We ran HISS on Ge on Ga's site near the interface of amorphous Al2O3 on amorphous InGaZnO4 (0.2 Å into the amorphous InGaZnO4 from interface 2, at a site bonded to 5 O) (remark: one site in one model; shallow levels aren't counted) and found that its stable charge q between the valence and conduction band edges of a-InGaZnO4 is 1 e.